Computed values

formula  space group  case  theory  remark  result
V_O with added N near the a-Al₂O₃/a-InGaZn₄O₇ interface  -  0.2 angstroms inside the Al₂O₃ (amorphous) from interface 1  TASK  one site in one model; a metastable level in HSE06; the glass itself may hold the carrier; the same calculation in HSE06 missed its lab check  +1/0 trap level above the valence band edge of amorphous InGaZn₄O₇ 0.23 eV; 0/-1 trap level above the valence band edge of amorphous InGaZn₄O₇ 0.40 eV
reaction MoH(cyclo[CCHCHCHCH])(CO)3* → MoH(CO)3* + cyclo[CCHCHCHCH]* on Mo(110)  -  -  RPBE//rev-vdW-DF2  this method puts whole depositions too far uphill  reaction energy for separately adsorbed reactants and products -0.39 eV
rs-GaN with 33.3 cation% Sc  -  zero stress, one Ga₃₂Sc₁₆N₄₈ special quasirandom structure (SQS)  PBEsol  -  cell parameter a 4.315 angstrom
a-Si₃N₄ with 4.3 NH₂/nm² and 4.3 NH/nm²  -  reaction N-H* + Ru(EtCp)2 → N-Ru(EtCp)* + EtCpH (Ru(EtCp)2 = bis(ethylcyclopentadienyl)ruthenium), 1.16 nm² supercell, gas pressure 10 Pa  transition-state theory on optB88-vdW//r2SCAN+rVV10  r2SCAN+rVV10 missed its lab check on sticking probabilities; a higher saddle may lie on the way; a lower path may exist; crowded by its periodic images; its edge-sharing tetrahedra may be unusually reactive; one patch of a glass that a learned potential made; the slab has a lower form  log10 of the net turnover frequency in s⁻¹ at 150 °C, neglecting competing reactions -16.2; log10 of the net turnover frequency in s⁻¹ at 250 °C, neglecting competing reactions -13.4; log10 of the net turnover frequency in s⁻¹ at 350 °C, neglecting competing reactions -11.4; log10 of the net turnover frequency in s⁻¹ at 450 °C, neglecting competing reactions -10.0
carbon-doped oxide (SiCOH) with one CH3 per Si (amorphous Si₂₂C₂₂O₃₃H₆₆ model)  -  reaction Si-O + NH3 → Si-NH2 + H-O of one molecule with one Si-O bond, at a typical Si–O–Si linkage of 148°, breaking bond 1.63 Å, target Si bonded to 3 O and 1 C, leaving O to 2 Si  transition-state theory on r2SCAN+rVV10  not checked against measurements; the glass is a bond-switching model; no tunnelling or back reaction  pre-exponential factor including the ZPE term at 25 °C (log10 of the value in s⁻¹) 11.8; log₁₀ k (k in s⁻¹, from the reactant complex, 400 °C) -0.8; log10(r/s⁻¹) for the per-bond rate r at 400 °C and an equilibrium gas pressure of 1 bar -7.4; pre-exponential factor including the ZPE term at 400 °C (log10 of the value in s⁻¹) 11.5; log₁₀ k (k in s⁻¹, from the reactant complex, 900 °C) 4.3; log10(r/s⁻¹) for the per-bond rate r at 900 °C and an equilibrium gas pressure of 1 bar -2.0
PH₃-adsorbed hydroxylated m-HfO₂ (1̄11) surface, 2.3 bridging and 2.3 terminal OH groups/nm²  -  molecular adsorption, coverage 0.76 nm⁻²  rev-vdW-DF2//r2SCAN+rVV10  not checked against measurements  adsorption energy E_ads (negative = exothermic) -0.67 eV
Cl interstitial in amorphous In-Zn-O (In:Zn = 1:1)  -  at a site where it rests at charge -1 as a chloride ion, with Cl bonded to In at 2.59 Å, Zn at 2.73 Å, Zn at 2.74 Å, In at 2.85 Å, Fermi level at the conduction band minimum, against ½Cl2  HISS  a learned potential made the glass; not checked against measurements; one site in one model  defect formation energy, q = -1 -1.16 eV
gaseous InMe2(acac)  -  name: (acetylacetonato)dimethylindium  ωB97X-D3(BJ)  -  charge on the In atom from Hirshfeld population analysis (HPA) 0.60 e; Hirshfeld charge on each CH3 ligand -0.17 e; acac ligand charge (Hirshfeld) -0.25 e
otherwise H-terminated Ge(001)-(2×1)  -  reaction SiH3* + H* → SiH2* + H2(g) (elimination from an adsorbed fragment; the group's H leaves with the other site's H) at neighbouring atoms of two dimers in one row (Ge-SiH3 and Ge-H), surface supercell of 2.56 nm²  r2SCAN+rVV10  not checked against measurements; may be too high, as the path was followed without spin  reaction barrier 2.51 eV
methylated amorphous SiO2 (a model of SiOCH), with 2.8 Si-CH3 and 1.4 OH per nm²  -  reaction toluidine → C7H8N* + H* (by N-H scission, opening one of the surface's Si-O bonds; toluidine = p-toluidine), 1.45 nm² cell  rev-vdW-DF2//r2SCAN+rVV10  r2SCAN+rVV10 missed its lab check on barriers; one patch of a glass that a learned potential made; the slab may have a lower form  transition-state energy relative to the adsorbed state 1.93 eV; ETS relative to the separated reactants 0.94 eV
pristine AlN(101̄0)  -  N atom (bonded to 2 C and Si, and to Al of the surface; one of 2 alike) of intact adsorbed SiH(NMe2)3, surface concentration Γ = 1.08 nm⁻²  HSE06 ΔSCF on r2SCAN+rVV10 geometries  not checked against measurements; at best metastable, as a reacted form is lower  N 1s binding energy shift with respect to N bound to 2 C and one Si in gaseous tris(dimethylamino)silane 1.72 eV
Sn on S's site in free-standing monolayer SnS (puckered)  -  -  r2SCAN+rVV10  a further charge may be stable  lowest-energy charge state for a mid-gap Fermi level 0.00 e
gaseous TiCl4(AsH3)  -  name: (arsine)tetrachlorotitanium  ωB97M-V//ωB97X-D3(BJ)  not checked against measurements; far from the other functionals  adiabatic electron affinity 3.12 eV; vertical detachment energy (VDE) of the anion 3.49 eV
CH₃ adsorbed on the Al/Co termination of CoAl(110)  -  -  r2SCAN+rVV10//rev-vdW-DF2  the same calculation in rev-vdW-DF2 missed its lab check on binding energies; the slab's lower magnetic state isn't used  adsorption free energy in the harmonic approximation at 200 °C and 10 Pa -1.09 eV; adsorption free energy in the harmonic approximation at 300 °C and 10 Pa -0.85 eV; adsorption free energy in the harmonic approximation at 400 °C and 10 Pa -0.60 eV
aqueous-phase oxidation of GeH(GeH₃)₂-SiH₃ (a cluster representing SiGe) at the Ge-Si bond by the HO₂⁻ ion  -  stepwise oxidative pathway, 1 M etchant, 3 added explicit waters  PBE0-D3(BJ)/SMD//B3LYP-D4  this method missed its lab check; ωB97M-V's barriers for Ge and SiGe are far above those from measured etch rates  ΔG‡(25 °C, largest rise from reactants or any earlier minimum) 50.6 kJ/mol; log10 of the Eyring rate constant per bond (s⁻¹) at 25 °C and 1 M etchant 3.9
gaseous InH3(NHMe2)  -  name: (dimethylamine)trihydridoindium  B2GP-PLYP-D3(BJ)//ωB97X-D3(BJ)  not checked against measurements  ionization energy without geometry relaxation 9.39 eV; adiabatic IE to a weakly bound cationic complex of fragments 7.42 eV
wurtzite AlN with Lu on 8.33% of the cation sites  -  stress-free, one quasi-random Al44Lu4N48 cell, lowest unconstrained path found for polarization reversal in 48 formula units  r2SCAN  not checked against measurements  energy barrier for polarization reversal 74.0 meV per formula unit
CaSi  Cmcm  V_CaV_Si  RPBE  not checked against measurements; uses lower magnetic states in which it wasn't relaxed  Eb (positive = bound) for Si vacancy and Ca vacancy 0.58 eV
Ru  P63/mmc  slip by 1/3[1-100] on (0001)  r2SCAN  not checked against measurements  γ_usf with in-plane atomic positions held fixed and relaxation along the plane normal 1026 mJ/m²; normalised shear displacement at the peak of the γ-line, out-of-plane relaxation only 0.56; ideal shear strength (atoms relaxed only normal to the slip plane) 19.09 GPa; γ-surface energy at the full slip vector, atoms relaxed only perpendicular to the slip plane 675 mJ/m²
2H-WSe₂  -  substitutional potassium impurity at the tungsten site (K_W), μi = μi(pure element) for every species  HSE06  not converged with the cell's size; a hybrid suits this metal reservoir poorly; not checked against measurements  defect formation energy at the valence band maximum (q = 0) 6.20 eV
amorphous Ga2O3  -  Ga atom (neighbours O at 1.87, 1.87, 1.89 and 2.02 Å; nearest metal Ga at 2.77 Å; 1.95 Å from the defect) at an O vacancy holding one H (charge 0; as H on metal; the missing O was bonded to 4 Ga; nearest metals Ga at 1.6 Å, Ga at 2.0 Å, Ga at 2.2 Å, Ga at 2.2 Å and Ga at 3.3 Å)  LAK on r2SCAN geometries  a learned potential made the glass; it may ionize in a larger cell; this form is never the stable one in HSE06  s-like net spin within the atom's PAW radius 0.044 electrons; p contribution to the atom's net spin in its projector augmented-wave (PAW) sphere 0.044 electrons; d contribution to the atomic spin moment inside the PAW sphere 0.014 electrons
GaN  F4̄3m  Si_N at the ISF on the (111) plane, charge state -1  r2SCAN  -  nearest-neighbour distance of Si at the site closest to the fault plane 2.189 angstrom; shortest interatomic distance to Si at a site far from the fault 2.188 angstrom
amorphous Al₂O₃ surface bearing 7.2 OH groups per nm²  -  reaction O-H* + MoO2Cl2 → O-MoO2Cl* + HCl at a full inhibitor layer of acetic acid (bound by AcOH + OH* → C2H3O2* + H2O; 5.4 per nm²), less one molecule per cell,, supercell area of 1.11 nm²  r2SCAN+rVV10  one patch of a glass that a learned potential made; the reference layer relaxed to a lower form; the slab has a lower form  transition-state H–Cl distance (reacting atoms) 1.48 angstrom; transition-state Mo–O distance (reacting atoms) 2.05 angstrom; transition-state O–H distance (reacting atoms) 1.35 angstrom; transition-state Mo–Cl distance (reacting atoms) 2.81 angstrom
AlN:In (16.7 cat%), layered hexagonal structure with the layers fixed flat  -  in-plane cell vectors of the wurtzite phase's (0001) plane scaled by +3% biaxial strain, one special quasi-random Al₄₀In₈N₄₈ cell  r2SCAN+rVV10  not checked against measurements  relative energy (wurtzite film = 0) 302.4 meV per formula unit